Simulation summary

[PBEsol] ZrGa2F8 (C2/m), on the lattice of TiGa2F8 (remark: doubtful): average electron effective mass = 6.43 m_e